cuprite (copper(I) oxide), boron replacing copper, with the pure elements as reservoirs
functional: r²SCAN with HSE06 band edges
remark: not checked against measurements
defect formation enthalpy with the Fermi energy at midgap: 0.50 eV
thermodynamically stable charge state at E_F = E_VBM + E_g/2: 0.00 e

4H-SiC (P63mc), Sn on C's site, on the 2b site with 4 Si neighbours at a mean 1.88 Å, with the pure elements as reservoirs
functional: HSE06
remark: not checked against measurements
defect formation enthalpy with the Fermi energy at midgap: 8.22 eV
thermodynamically stable charge state at E_F = E_VBM + E_g/2: 0.00 e
E_f(q = +3, E_F = E_VBM): 6.83 eV
E_f(q = +2, E_F = E_VBM): 6.90 eV
E_f(q = +1, E_F = E_VBM): 7.32 eV
E_f(q = 0, E_F = E_VBM): 8.22 eV

molybdenite (moly disulfide) (P63/mmc), C_i defect, chemical potentials referenced to the elemental phases
functional: r²SCAN+rVV10 with HSE06 band edges
remark: a lower state may be missing; not checked against measurements
defect formation enthalpy with the Fermi energy at midgap: 3.69 eV
thermodynamically stable charge state at E_F = E_VBM + E_g/2: -1 e

indium mononitride, Al_i defect, chemical potentials referenced to the elemental phases
functional: rev-vdW-DF2 with HSE06 band edges
remark: an unsure finite-size correction; a lower state may be missing; not checked against measurements
defect formation enthalpy with the Fermi energy at midgap: -1.25 eV
thermodynamically stable charge state at E_F = E_VBM + E_g/2: 3 e

cristobalite-like germanium(IV) selenide (I-42d), In_Ge defect, chemical potentials referenced to the elemental phases
functional: HSE06
remark: a lower state may be missing; not checked against measurements
defect formation enthalpy with the Fermi energy at midgap: -0.34 eV
thermodynamically stable charge state at E_F = E_VBM + E_g/2: -1 e
E_f(q = +1, E_F = E_VBM): 0.36 eV
E_f(q = 0, E_F = E_VBM): 0.59 eV
E_f(q = -1, E_F = E_VBM): 0.89 eV

tetragonal PbTiO3 (P4mm), Hf on Pb's site, with the pure elements as reservoirs
functional: r²SCAN with HSE06 band edges
remark: not checked against measurements
defect formation enthalpy with the Fermi energy at midgap: -5.45 eV
thermodynamically stable charge state at E_F = E_VBM + E_g/2: 2 e

2H-molybdenum(IV) telluride (P63/mmc), Se_Te defect, chemical potentials referenced to the elemental phases
functional: rev-vdW-DF2 with HSE06 band edges
remark: not checked against measurements
defect formation enthalpy with the Fermi energy at midgap: -0.54 eV
thermodynamically stable charge state at E_F = E_VBM + E_g/2: 0.00 e

BN (F-43m), Ge on B's site, with the pure elements as reservoirs
functional: rev-vdW-DF2 with HSE06 band edges
remark: not converged with the cell's size; not checked against measurements
defect formation enthalpy with the Fermi energy at midgap: 6.51 eV
thermodynamically stable charge state at E_F = E_VBM + E_g/2: 1 e

rhombohedral diantimony tritelluride, Y_Sb defect, chemical potentials referenced to the elemental phases
functional: HSE06
remark: an unsure finite-size correction; a hybrid suits this metal reservoir poorly; not checked against measurements
defect formation enthalpy with the Fermi energy at midgap: -3.73 eV
thermodynamically stable charge state at E_F = E_VBM + E_g/2: 0.00 e
E_f(q = 0, E_F = E_VBM): -3.73 eV

B-ditantalum pentoxide (C2/c), Ir_Ta defect, chemical potentials referenced to the elemental phases
functional: rev-vdW-DF2 with HSE06 band edges
remark: not checked against measurements
defect formation enthalpy with the Fermi energy at midgap: 8.68 eV
thermodynamically stable charge state at E_F = E_VBM + E_g/2: -1 e

wurtzite CdSe (P63mc), Y on Cd's site, with the pure elements as reservoirs
functional: HSE06
remark: a hybrid suits this metal reservoir poorly; not checked against measurements
defect formation enthalpy with the Fermi energy at midgap: -2.97 eV
thermodynamically stable charge state at E_F = E_VBM + E_g/2: 1 e
E_f(q = +1, E_F = E_VBM): -3.76 eV

cubic perovskite strontium titanium trioxide, La_Ti defect, chemical potentials referenced to the elemental phases
functional: r²SCAN with HSE06 band edges
remark: not converged with the cell's size; not checked against measurements
defect formation enthalpy with the Fermi energy at midgap: 4.48 eV
thermodynamically stable charge state at E_F = E_VBM + E_g/2: -1 e

gallium mononitride, Re_Ga defect, chemical potentials referenced to the elemental phases
functional: HSE06
remark: a hybrid suits this metal reservoir poorly; not checked against measurements
defect formation enthalpy with the Fermi energy at midgap: 3.44 eV
thermodynamically stable charge state at E_F = E_VBM + E_g/2: 2 e
E_f(q = +4, E_F = E_VBM): -0.45 eV
E_f(q = +3, E_F = E_VBM): -0.26 eV
E_f(q = +2, E_F = E_VBM): 0.23 eV
E_f(q = +1, E_F = E_VBM): 2.26 eV

HfSiO4 (I41/amd), Sn on Hf's site, with the pure elements as reservoirs
functional: rev-vdW-DF2 with HSE06 band edges
remark: not checked against measurements
defect formation enthalpy with the Fermi energy at midgap: 6.64 eV
thermodynamically stable charge state at E_F = E_VBM + E_g/2: 0.00 e

2H-tungsten(IV) sulfide (P63/mmc), Ti_i defect, chemical potentials referenced to the elemental phases
functional: HSE06
remark: a lower state may be missing; a hybrid suits this metal reservoir poorly; not checked against measurements
defect formation enthalpy with the Fermi energy at midgap: 1.28 eV
thermodynamically stable charge state at E_F = E_VBM + E_g/2: 2 e
E_f(q = +2, E_F = E_VBM): -0.31 eV
E_f(q = +1, E_F = E_VBM): 0.76 eV
E_f(q = 0, E_F = E_VBM): 2.25 eV

rutile germanium(IV) oxide, Ta_Ge defect, chemical potentials referenced to the elemental phases
functional: rev-vdW-DF2 with HSE06 band edges
remark: not checked against measurements
defect formation enthalpy with the Fermi energy at midgap: -3.71 eV
thermodynamically stable charge state at E_F = E_VBM + E_g/2: 1 e